{"compound": "AgO4I", "space_group": "I-42m", "system": "S substituting for I, 1 in 4", "method": "PBE0", "calculated widest gap near the Fermi level [eV]": 1.948, "calculated gap between filled and empty levels [eV]": 0.000, "experiment": "undoped AgO4I (I41/a): band gap = 1.69 eV (direct)"}
{"compound": "trigonal WMoSe2Te2", "space_group": "P3m1, No. 156", "method": "HSE06", "calculated widest gap near the Fermi level [eV]": 0.978, "calculated gap between filled and empty levels [eV]": 0.978}
{"compound": "Si", "space_group": "P-1", "system": "neutral Li interstitial, 32-atom cell", "method": "PBE", "calculated widest gap near the Fermi level [eV]": 0.216, "calculated gap between filled and empty levels [eV]": 0.000, "experiment": "undoped Si (adamantine, Fd-3m): band gap = 1.12 eV (300 K)"}
{"compound": "GeSi3O8", "space_group": "Cmmm", "system": "neutral Ge-on-Si antisite (site 1 of 2), 24-atom cell", "method": "HSE06@PBE", "calculated widest gap near the Fermi level [eV]": 5.954, "calculated gap between filled and empty levels [eV]": 5.954}
{"compound": "trigonal HfSiC2", "space_group": "P3m1, No. 156", "system": "P_{C} (next to 1 Hf and 3 Si), 16.7% P-doped", "method": "SCAN", "calculated widest gap near the Fermi level [eV]": 1.136, "calculated gap between filled and empty levels [eV]": 0.000}
{"compound": "trigonal Ga2AlAs3", "space_group": "P3m1, No. 156", "system": "Ga_{As}⁰ (next to 1 Al and 3 Ga), 54 atoms per supercell", "method": "r2SCAN", "calculated widest gap near the Fermi level [eV]": 0.446, "calculated gap between filled and empty levels [eV]": 0.000}
{"compound": "monoclinic FeOCl", "space_group": "P2/c, No. 13", "system": "Se_{Cl}, 1/12 substitution", "method": "LDA+U", "calculated widest gap near the Fermi level [eV]": 0.991, "calculated gap between filled and empty levels [eV]": 0.000, "experiment": "undoped FeOCl (Pmmn): band gap = 1.9 eV"}
{"compound": "CsO", "space_group": "Immm", "system": "N substituting for O, 1 in 16", "method": "PW91", "remark": "doubtful", "calculated widest gap near the Fermi level [eV]": 0.533}